Computed values

HISS+SOC run on MoIr (space group P4/mmm, No. 123), (110) face, 9.7 Å thick layer finished: vacuum work function = 4.68 eV
optPBE-vdW run on CaCo2Sb2 (space group I4/mmm), (101) surface, 11.8 Å film (remark: doubtful) finished: vacuum work function = 4.74 eV
r2SCAN run on MnAuAg (space group I4mm, No. 107), (110) face, 9.4 Å thick layer finished: vacuum work function = 4.43 eV
TASK run on TaIrSi (space group Pnma), (001) surface, 3.6 Å film finished: vacuum work function = 3.93 eV
PBEsol+SOC run on Mg2AuAg, film, in (110) orientation,, thickness ~9 Å, Pd replacing the outermost Ag atoms (remark: doubtful: the k-mesh, or the interpolation on it, may be too coarse) finished: vacuum work function = 4.07 eV
HSE06 run on Co5Cu (space group P-6m2, No. 187), (11-20) face, 4.9 Å thick layer (remark: doubtful: the run may have ended in a false, metastable or unconverged electronic or spin state) finished: vacuum work function = 4.32 eV
AM05 run on ScNbN2 (space group P63/mmc, No. 194), (11-20) face, 4.6 Å thick layer finished: vacuum work function = 2.75 eV
r2SCAN+rVV10 run on MoCr4 (space group I4/m, No. 87), (100) face, 16.1 Å thick layer finished: vacuum work function = 4.48 eV
HSE03 run on ordered Ga0.5Al0.5P (space group R-3m, No. 166), (0001) face, 12.9 Å thick layer finished: vacuum work function = 4.46 eV
optB88-vdW run on Ta2RuAl3 (space group P63/mmc), (10-10) surface, 8.8 Å film finished: vacuum work function = 3.96 eV
HSE06 run on ScNi2Zn (space group P4/mmm, No. 123), (110) face, 6.6 Å thick layer finished: vacuum work function = 4.07 eV
MS-PBEl run on PdZrAs2 (space group P4/nmm, No. 129), (101) face, 14.2 Å thick layer finished: vacuum work function = 4.67 eV
HSE06 run on RuCo2Ni (space group R3m), (11-20) surface, 6.3 Å film (remark: doubtful: the run may have ended in a false, metastable or unconverged electronic or spin state) finished: vacuum work function = 4.39 eV
r2SCAN run on Au6AgSn8 (space group R-3), (0001) surface, 12.5 Å film finished: vacuum work function = 4.24 eV
HSE06 run on Sc3Ir2In3, (10-10) film, about 13 Å thick (on the ordered crystal's own axes), with Y for the outermost Sc finished: vacuum work function = 3.10 eV
rev-vdW-DF2 run on Hf2Ta2S3Se5 (space group Pm, No. 6), 2D slab, thickness 1 layer (remark: doubtful) finished: vacuum work function = 5.31 eV
PBEsol run on AgCu (space group Cmmm, No. 65), (001) face, 6.9 Å thick layer finished: vacuum work function = 4.30 eV
r2SCAN run on HfAsP (space group P4/nmm), (100) surface, 10.7 Å film finished: vacuum work function = 4.44 eV
PBEsol run on MnGaSn (space group I4/mmm, No. 139), (001) face, 18.3 Å thick layer finished: vacuum work function = 4.69 eV
r2SCAN run on La2O (space group P4/mmm, No. 123), (110) face, 5.1 Å thick layer finished: vacuum work function = 2.32 eV
r2SCAN run on MgSc5Se6 (space group C2/m), (010) surface, 5.7 Å film finished: vacuum work function = 2.91 eV
rev-vdW-DF2 run on CrSb3S8 (space group R-3m), sheet, 1 layer finished: vacuum work function = 5.50 eV
optB88-vdW run on Hf3Ta2Se10 (space group C2/m, No. 12), 2D slab, 2-layer slab finished: vacuum work function = 5.40 eV
r2SCAN run on VMo4Si3 (space group I4/mcm, No. 140), (101) face, 10.7 Å thick layer finished: vacuum work function = 4.34 eV
HISS run on TiNb3C2N2 (space group I4/mmm), (100) surface, 10.9 Å film finished: vacuum work function = 3.40 eV
HSE06 run on MgIn2P2 (space group P63/mmc), (10-10) surface, 6.8 Å film finished: vacuum work function = 5.06 eV
PBEsol run on Ti2Fe3Pt4 (space group C2/m), (001) surface, 7.7 Å film finished: vacuum work function = 4.44 eV
PBEsol run on chromium tetraboride (space group Pnnm, No. 58), (001) face, 7.1 Å thick layer finished: vacuum work function = 4.79 eV
HSE06 run on La2AgSi, film, in (010) orientation,, approximately 9 Å thick, indexed in the ordered unit cell, with Li on the outermost Ag sites (remark: doubtful: this k-mesh is coarse for a metal) finished: vacuum work function = 2.84 eV
rev-vdW-DF2 run on WRhPtNi (space group I-4m2, No. 119), (100) face, 9.5 Å thick layer finished: vacuum work function = 5.33 eV
PBEsol run on CaCo2B2N (space group I4/mmm, No. 139), (100) face, 6.9 Å thick layer finished: vacuum work function = 4.00 eV
r2SCAN run on CaNi2 (space group P63/mmc, No. 194), (10-10) face, 13.0 Å thick layer finished: vacuum work function = 2.84 eV